Calculated properties

DFT-HSE06 run on romarchite (SnO), vanadium substituting for Sn finished: nearest-neighbour V–O distance, charge state +1 = 1.93 Å, V dopant offset from the lattice site at q = +1 = 0.46 Å